Calculated properties

Formula, Space group, Method, Volume [Å³ per atom]
Hf2N2TaTi, "Amm2, #38", r2SCAN meta-GGA, 14.1